DFT results

NaErPoTe (R-3m); GGA-PBEsol (remark: not the ground state); mean density of states in a window of roughly ±0.2 eV centred on EF 1.794 states/eV per atom; DOS spin polarization near EF -84.40 %; largest local spin magnetic moment μ_spin 2.586 μB